Simulation summary

Formula; Case; Method; Remark; Result
hydroxylated hexagonal La₂O₃(0001) (10.0 OH/nm²); "C atom (in C2H5S; bonded to 2 H, C and S) of the adsorbed product of the step OH* + EtSH → SEt* + H2O, surface concentration Γ = 0.83 nm⁻²"; r2SCAN on r2SCAN+rVV10 geometries; "one of several forms of this termination; the surface is metastable, as it has a lower form; the product may have lower forms"; ground-state partial charge on C from Bader analysis -0.01 e
Mn + Br system (two neutral atoms in free space); lowest-lying state found, measured from the free-atom dissociation limit; scalar-relativistic PBE0; not checked against measurements; interaction energy at a separation of 2 Å -2.116 eV
reaction TiI* + H* → Ti* + HI* on Si-terminated TiSi(210) (axes b < c < a); -; RPBE//rev-vdW-DF2; this method puts whole depositions too far uphill; ΔE_rxn (species adsorbed separately) 2.10 eV
clean W(110) surface versus an a-SiO₂ surface with 4.1 OH groups per nm²; "initial uptake of dichlorobis(cyclopentadienyl)hafnium after the inhibitor (dimethylamino)trimethylsilane (100 Pa; a layer with a one-molecule gap in each cell wherever it stays), precursor pressure at the surface 10 Pa"; transition-state theory on rev-vdW-DF2//r2SCAN+rVV10 (no better than guessing on published processes); "this method missed its lab check on sticking probabilities; first steps on ideal surfaces, not a film's selectivity; one patch of a glass that a learned potential made; the reference surface relaxed to a lower form; the slab has a lower form; this approach missed its lab check on selectivity; uptake on SiO2 may be too high; uptake on W(110) may be too high"; base-10 logarithm of the uptake rate on W(110) relative to SiO₂ at 150 °C 15.4